Computed values

Formula & Symmetry & Method & Result \\
\hline
GaPSe$_3$S & P1 & r2SCAN+rVV10 & single-crystal elastic constant C11 50.7 GPa; single-crystal elastic constant C12 3.5 GPa; single-crystal elastic constant C13 27.4 GPa; single-crystal elastic constant C22 44.1 GPa; single-crystal elastic constant C23 26.0 GPa; single-crystal elastic constant C33 46.5 GPa \\
Pd2Pt & P-3m1 & r2SCAN & fractional change in magnetic moment per fractional change in volume 3.07; B 208 GPa \\
Mo$_4$Al$_3$ & I4/mmm & r2SCAN & magnetic moment 0.0 Bohr magnetons per atom \\
Zr2Ni3RhSi4 & P-4m2 & r2SCAN & worst-axis resistivity scaling figure of merit ρ$_0$ × λ 34.1 ×10⁻¹⁶ Ω m² \\
RbNaTlF$_3$ & P2$_1$/m & r2SCAN shifted to the HSE06 gap & long-wavelength refractive index 1.65; ε$_{inf}$ 2.74; 589 nm refractive index 1.70; Δn(λ → ∞) 0.130; refractive-index anisotropy at 589 nm 0.185; V$_d$ 17 \\
K2PbPuTe4 & P2/m & r2SCAN+rVV10 shifted to the HSE06 gap & long-wavelength refractive index 3.54; ε$_{inf}$ 12.5; 589 nm refractive index 2.97; Δn(λ → ∞) 1.175; refractive-index anisotropy at 589 nm 0.543; direct absorption onset at α = 1 μm⁻¹ 0.29 eV \\
AgScS$_2$ & R$\bar{3}$m & r2SCAN & effective mass of holes in the a–b plane 0.54 m_e; effective hole mass along the crystallographic c axis 0.72 m_e \\
Ti$_8$C$_4$O$_3$ & C2/m & r2SCAN & single-crystal elastic constant C11 450 GPa; single-crystal elastic constant C12 114 GPa; single-crystal elastic constant C13 124 GPa; single-crystal elastic constant C22 408 GPa; single-crystal elastic constant C23 122 GPa; single-crystal elastic constant C33 434 GPa \\